Calculated properties

We ran CCSD(T)//ωB97X-D3(BJ) on MoOF3 → MoOF2 + F (gas phase) (remark: not checked against measurements; some of this molecule's thresholds have a large triples correction) and found that its bond dissociation energy at 0 K is 4.60 eV. We ran r2SCAN-D4//ωB97X-D3(BJ) on the gas-phase dissociation MoCl3(PMe3) → MoCl3 + PMe3 (remark: not checked against measurements; a ground state's spin is unsure) and found that its bond dissociation energy at 0 K is 1.52 eV. When the gas-phase dissociation Ga(GeH3)Cl2 → Ga(GeH3)Cl + Cl is calculated with B2GP-PLYP-D3(BJ)//ωB97X-D3(BJ) (remark: not checked against measurements), the bond dissociation energy at 0 K is 4.23 eV. When the gas-phase dissociation pyridine → C5H4N (SMILES [c]1ccncc1) + H is calculated with ωB97M-V//ωB97X-D3(BJ) (remark: not checked against measurements), the bond dissociation energy at 0 K is 4.80 eV. When the gas-phase dissociation Ru(allyl)I → RuI + allyl is calculated with PBE0-D3(BJ)//ωB97X-D3(BJ) (remark: not checked against measurements), the bond dissociation energy at 0 K is 3.13 eV. When the gas-phase dissociation Si(CH2SiMe3)(OMe)3 → Si(CH2SiMe3)(OMe)2 + OCH3 is calculated with r2SCAN-D4//ωB97X-D3(BJ) (remark: not checked against measurements), the bond dissociation energy at 0 K is 4.87 eV. When GaClI2 → GaI2 + Cl (gas phase) is calculated with B2GP-PLYP-D3(BJ)//ωB97X-D3(BJ) (remark: not checked against measurements), the bond dissociation energy at 0 K is 3.94 eV. We ran PBE0-D3(BJ)//ωB97X-D3(BJ) on the gas-phase dissociation ZrCp(NH2)2 → ZrCp(NH2) + NH2 (remark: not checked against measurements) and found that its bond dissociation energy at 0 K is 4.20 eV. We ran r2SCAN-D4//ωB97X-D3(BJ) on SbF → Sb + F (gas phase) (remark: not checked against measurements) and found that its bond dissociation energy at 0 K is 4.21 eV. When C2H5Br → CH2Br + CH3 (gas phase) (parent molecule: bromoethane) is calculated with r2SCAN-D4//ωB97X-D3(BJ) (remark: not checked against measurements), the bond dissociation energy at 0 K is 3.46 eV. We ran B2GP-PLYP-D3(BJ)//ωB97X-D3(BJ) on RhH(CO)2 → Rh(CO)2 + H (gas phase) (remark: not checked against measurements) and found that its bond dissociation energy at 0 K is 2.83 eV. When GeHFCl2 → GeHCl2 + F (gas phase) is calculated with ωB97M-V//ωB97X-D3(BJ) (remark: not checked against measurements), the bond dissociation energy at 0 K is 5.25 eV.